Calculated properties

Q: What does DFT (PBEsol) give for Sb on Al's site at the 1/2⟨110⟩ 60° dislocation in Al (Fm-3m) (Burgers vector 1/2⟨110⟩, line along ⟨110⟩, glide plane (111), one defect per 8.5 Å of line)?
A: The nearest-neighbor distance of Sb in the bulk is 2.90 Å and the net charge on the antimony atom from Löwdin population analysis, in the bulk is 0.33 e.